Computed values

crystal	space group	functional	energy of the lowest competing structure found in a search relative to this crystal [meV per atom]
hexagonal dimolybdenum nitride (Mo2N)	P6_3/mmc	a search for other structures (r2SCAN, from learned potentials' guesses)	-11
rhombohedral LaMoN3	R3c	a search for other structures (r2SCAN, from learned potentials' guesses)	7
monoclinic LiCa3ErO5	C2	a search for other structures (r2SCAN, from learned potentials' guesses)	-8
Re2B3	P63/mmc	a search for other structures (r2SCAN, from learned potentials' guesses)	43
trigonal Fe4AlSi	P3m1	a search for other structures (r2SCAN, from learned potentials' guesses)	-50
tetragonal Ba4RuO6	I4/mmm	a search for other structures (r2SCAN, from learned potentials' guesses)	-11